First-principles data

formula  space group  method  result
CsLuTe3O8  #148  r2SCAN  occupation n_5p per Cs atom 6.0; mean energy of the filled cesium 5p states measured from the valence band edge -6.36 eV; occupation n_5d per Lu atom 1.2; mean energy of the filled lutetium 5d states measured from the valence band edge -3.22 eV; occupation n_4f per Lu atom 14; mean energy of the filled lutetium 4f states measured from the valence band edge -2.06 eV
RbCuCdO2  P2/c  r2SCAN  occupation n_4p per Rb atom 6.0; mean energy of the filled rubidium 4p states measured from the valence band edge -10.62 eV; occupation n_3d per Cu atom 9.5; mean energy of the filled copper 3d states measured from the valence band edge -1.72 eV; occupation n_4d per Cd atom 9.9; mean energy of the filled cadmium 4d states measured from the valence band edge -7.72 eV
W3Te2Se4  #156  r2SCAN+rVV10  occupation n_4p per Se atom 4.3; mean energy of the filled selenium 4p states measured from the valence band edge -4.00 eV
Y3InO  I4/mmm  r2SCAN  occupation n_4d per Y atom 1.9; occupied Y 4d band center relative to the Fermi level -2.11 eV; occupation n_5s per In atom 1.2; occupied In 5s band center relative to the Fermi level -5.68 eV; occupation n_5p per In atom 2.6; occupied In 5p band center relative to the Fermi level -1.64 eV